DFT results

When an O atom (bonded to 1 In and 2 Ga; 3.51 Å from the defect) at an O vacancy (charge 0; the missing O was bonded to 2 In and 2 Zn; nearest metals In at 1.4 Å, Zn at 1.8 Å, In at 2.4 Å, Zn at 2.8 Å and In at 3.8 Å) in amorphous InGaZnO4 (a-InGaZnO4) is calculated with r2SCAN (remark: such values missed their lab check; a learned potential made the glass), the C_Q(¹⁷O) is 5.43 MHz and the electric field gradient asymmetry parameter is 0.34.